Formula & Method & Remark & Energy at the step's foot relative to the terrace [eV] \\
\hline
single Ru atom adsorbed at the B step edge (triangular microfacet) of Ag(111) & RPBE & the adatom is metastable, as it's lower once it enters or rearranges the surface & -0.720 \\
a single Zn adatom at a close-packed step of Ir(100) & DFT-PBEsol & - & -0.187 \\
stepped Pt(100) surface with a single Ni adatom at a close-packed step & RPBE & - & -0.115 \\
single Al atom adsorbed at the B step edge (triangular microfacet) of Os(0001) & RPBE & - & -0.666 \\
single Al adatom at an A-type step on Al(111) with W in every other edge site & RPBE & the adatom is metastable, as it's lower once it enters or rearranges the surface; probably depends on the cell's size; the added element's arrangement is assumed & -1.112 \\
In monomer at an A step (square microfacet) on Au(111) & RPBE & - & -0.338 \\